When the elementary step N2O* → N2* + O* on O-covered Mo(110) with 10.7 preadsorbed O atoms per nm² (A = 1.12 nm²) is calculated with RPBE//rev-vdW-DF2 (remark: the layer rearranges into a higher form than its reference, and a lower one may exist; an adsorbed state may be short-lived; it may split as it lands; the layer has a lower arrangement that the search missed), the intrinsic activation energy of the surface step, from the adsorbed reactant is 0.13 eV.
We ran PBEsol ΔSCF on r2SCAN+rVV10 geometries on a C atom (bonded to 3 H and Si; one of 3 alike) of intact adsorbed SiMe3Cl on amorphous HfO2 with 6.7 F per nm² (coverage 0.84 per nm²) (remark: not checked against measurements; one small patch, and a learned potential made the glass; the surface is metastable, as it has a lower form) and found that its C 1s core-level shift with respect to C bound to 3 H and Si in gaseous trimethylchlorosilane is 0.24 eV.
We ran DD-PBE0 on HSE06 geometries on B on Ga's site next to interstitial H in zinc-blende GaAs (space group F-43m) (charge 0, spin 1/2, about C3v symmetry, nucleus: As with 4 Ga at 2.44 to 2.46 Å, 3.74 Å from the atom with the most spin, mean of 3 alike) (remark: the isotropic part lacks core polarization) and found that its ⁷⁵As isotropic hfcc is 48.3 MHz and its b(⁷⁵As) (anisotropic hf term, A∥ = a + 2b) is 9.45 MHz.
When Fe at an interstitial site in ferroelectric orthorhombic O2Zr is calculated with r2SCAN with HSE06 band edges (remark: a lower state may be missing; less sure for a partly filled d or f shell; the host's gap may be too narrow), the (-2/-1) CTL above the VBM is 5.06 eV and the (-2/-1) CTL below the CBM is 0.44 eV.